{"compound": "Cs2SCl4IBr", "space_group": "I4mm, tetragonal", "method": "evGW@r2SCAN", "calculated direct gap E_g,dir [eV]": 4.220}
{"compound": "cesium cobalt sulfide (CsCoS2)", "space_group": "Immm, orthorhombic", "system": "-3.6% [001] uniaxial strain", "method": "r2SCAN", "mean density of states in a window of roughly ±0.2 eV centred on E_F [states/eV per atom]": 0.424, "spin polarization around the Fermi energy [%]": 57.73, "highest spin moment of any atom [μB]": 2.519, "strain energy per atom [meV/atom]": 2.489, "uniaxial tensile stress (negative in compression) [GPa]": -0.760}
{"compound": "Ca4ZnIn", "space_group": "P4/mmm", "method": "PBEsol", "single-crystal elastic constant C33 [GPa]": 34.13, "single-crystal elastic constant C44 [GPa]": 21.94, "unscreened plasma energy averaged over polarisation directions [eV]": 4.053, "in-plane Drude plasma frequency [eV]": 4.020, "ω_p ∥ c [eV]": 4.120, "direction-averaged ρλ [10⁻¹⁶ Ω m²]": 15.78}
{"compound": "Ag2SbAlTe4", "space_group": "I-4, tetragonal", "method": "HSE06", "calculated direct gap E_g,dir [eV]": 1.410, "direction-averaged hole mass m_h (harmonic mean) [m₀]": 0.463}